Simulation summary

| Crystal | Space group | Method | Remark | Effective mass of electrons [m_e] |
|---|---|---|---|---|
| monoclinic ZnGeAsSb | Cc | DFT (r2SCAN) | - | 0.02 |
| rhombohedral Mg<sub>4</sub>SnS<sub>4</sub>Te | R3m | AM05 | - | 0.33 |
| rhombohedral Zn<sub>5</sub>Se<sub>3</sub>Te<sub>2</sub> | R3m | DFT (PBEsol) | - | 0.08 |
| Ba2CaF6 | Immm | MS0 | - | 0.53 |
| tetragonal ScGa<sub>2</sub>AlN<sub>4</sub> | P-42m | mTASK | - | 0.26 |
| ZnGeSe2 | P3m1 | DFT-LDA | - | 0.23 |
| rhombohedral Y<sub>2</sub>In<sub>2</sub>AlN<sub>5</sub> | R-3m | DFT (PBEsol) | - | 0.38 |
| rhombohedral Mg<sub>3</sub>BeS<sub>2</sub>Se<sub>2</sub> | R3m | DFT-LDA | - | 0.24 |
| RbKCaPbO4 | P2/m | r2SCAN+rVV10 | - | 0.37 |
| RbAgNa2SeS | Imm2 | DFT (PBEsol) | - | 0.12 |
| triclinic MnNbVO<sub>6</sub> | P1 | hybrid DFT (HSE06) | doubtful | 4.35 |
| tetragonal Ba<sub>2</sub>MgSe<sub>2</sub>Cl<sub>2</sub> | I4/mmm | r2SCAN+rVV10+SOC | - | 0.50 |
| tetragonal AgHI<sub>2</sub> | I4/mcm | DFT-LDA | - | 0.13 |
| monoclinic Lu<sub>3</sub>ScC<sub>2</sub>Cl<sub>4</sub> | Pm | rVV10 | doubtful: it relaxed to a cell whose proportions differ from the given one's by over 8% | 0.53 |
| CsRbMg3SiAs4 | P2 | DFT (r2SCAN) | doubtful | 0.45 |
| cubic CsKSe | F-43m | DFT (PBEsol) | - | 0.33 |